DFT-PBE predicts that Sn₂GeSiO₈ (Pmmm) has a hole effective mass mh* harmonically averaged over directions of 1.551 m0.
DFT-PBEsol predicts that MgZnO2 (Cm) (+1.5% biaxial strain in the (001) plane, other dimensions held) has an average nearest-neighbor distance of 1.988 Å, a minimum first-shell distance around O of 1.982 Å and a longest O–X distance (X = first-shell neighbor) of 2.014 Å.